DFT results

MoNi4P [Pmma]
functional: r²SCAN
ρ_calc: 8.82 g/cm³
decomposition energy (negative if stable): 77 meV per atom
cohesive energy (E_coh): 4.84 eV atom⁻¹
N(EF): 0.97 per eV per atom

TiCrCaSrO6 [P42/n]
functional: r2SCAN+U
ρ_calc: 4.79 g/cm³
decomposition energy (negative if stable): 40 meV per atom

Bi2Sb3P3 [P-1]
functional: r2SCAN+rVV10
ρ_calc: 6.49 g/cm³
decomposition energy (negative if stable): 31 meV per atom
cohesive energy (E_coh): 2.99 eV atom⁻¹
N(EF): 0.08 per eV per atom

In2Ge2S3 [P-3m1]
functional: r2SCAN+rVV10
ρ_calc: 4.58 g/cm³
decomposition energy (negative if stable): 198 meV per atom
cohesive energy (E_coh): 3.59 eV atom⁻¹
N(EF): 0.20 per eV per atom

Cr3Y2Si4 [Cmcm]
functional: r²SCAN
ρ_calc: 4.77 g/cm³
decomposition energy (negative if stable): 8 meV per atom
cohesive energy (E_coh): 4.73 eV atom⁻¹
N(EF): 0.29 per eV per atom

NbZrBaSe5 [P-1]
functional: r²SCAN
ρ_calc: 5.11 g/cm³
decomposition energy (negative if stable): 40 meV per atom
cohesive energy (E_coh): 4.90 eV atom⁻¹
N(EF): 0.17 per eV per atom

B3AsO6 [R3]
functional: r2SCAN+rVV10
ρ_calc: 3.04 g/cm³
decomposition energy (negative if stable): 20 meV per atom
cohesive energy (E_coh): 6.15 eV atom⁻¹

SnFe6La12 [Im-3]
functional: r²SCAN
ρ_calc: 6.41 g/cm³
decomposition energy (negative if stable): 153 meV per atom
cohesive energy (E_coh): 4.09 eV atom⁻¹
N(EF): 0.95 per eV per atom

TiHf2N4 [C2/m]
functional: r²SCAN
ρ_calc: 9.81 g/cm³
decomposition energy (negative if stable): 55 meV per atom
cohesive energy (E_coh): 6.99 eV atom⁻¹
N(EF): 0.03 per eV per atom

ZrYSbO6 [Pca21], spin-restricted
functional: r²SCAN
ρ_calc: 5.84 g/cm³
cohesive energy (E_coh): 6.17 eV atom⁻¹

Pd3FeHfSc3Sb4 [R3m]
functional: r2SCAN+rVV10
ρ_calc: 7.91 g/cm³
decomposition energy (negative if stable): 46 meV per atom
cohesive energy (E_coh): 4.98 eV atom⁻¹
N(EF): 0.15 per eV per atom

Rh2Mg3H12 [R3m]
functional: r²SCAN
ρ_calc: 3.36 g/cm³
cohesive energy (E_coh): 2.91 eV atom⁻¹

Al2Ag3La3 [P-62m]
functional: r²SCAN
ρ_calc: 6.46 g/cm³
decomposition energy (negative if stable): 107 meV per atom
cohesive energy (E_coh): 3.74 eV atom⁻¹
N(EF): 0.74 per eV per atom

Fe3MnV4 [P-4m2]
functional: r²SCAN
ρ_calc: 7.05 g/cm³
decomposition energy (negative if stable): 138 meV per atom
cohesive energy (E_coh): 4.49 eV atom⁻¹
N(EF): 0.89 per eV per atom

WHfBaO6 [P-1]
functional: r²SCAN
ρ_calc: 7.18 g/cm³
decomposition energy (negative if stable): 173 meV per atom
cohesive energy (E_coh): 6.72 eV atom⁻¹

SnPb3Te4 [P4/mmm]
functional: r2SCAN+rVV10
ρ_calc: 7.73 g/cm³
decomposition energy (negative if stable): 5 meV per atom
cohesive energy (E_coh): 3.28 eV atom⁻¹